With HSE06, we obtain for an As_Sn center (9-fold site) in Ca2NiSn2 in C2/m, #12 (1 in 12) (remark: doubtful: it includes the strain energy of another functional's geometry) a substitution energy of -1.07 eV.

Calculations on a Co_Pd center in Pd3In in Pm-3m, #221 (1 in 24) with MACE-MPA-0 (machine-learned potential) yield a substitution energy of 0.95 eV.

With SG4, we obtain for a Si_As center (site 2 of 4) in InGa2Al3As6 in R3, #146 (1 in 24) a substitution energy of 1.77 eV.

With r2SCAN, we obtain for Na substituting for Li in LiZrPdAl in F-43m (1 in 8) a substitution energy of 1.52 eV.

With r2SCAN, we obtain for an Ag_Cd center in cadmium indate (CdIn2O4) in I41/amd, #141 (1 in 4) a substitution energy of 3.40 eV.

Calculations on Ag substituting for Au (site 4 of 5) in MgAu14Cu in P4/mmm (1 in 28) with r2SCAN yield a substitution energy of 0.05 eV.

Calculations on an Au_Zn center (site 2 of 3) in Sr2Zn4In3Ge in C222, #21 (1 in 12) with HSE06 yield a substitution energy of -0.44 eV.

With HSE06, we obtain for vanadium substituting for molybdenum in Rb2MoO2S2 in C2/c, #15 (1 in 4) a substitution energy of -0.11 eV.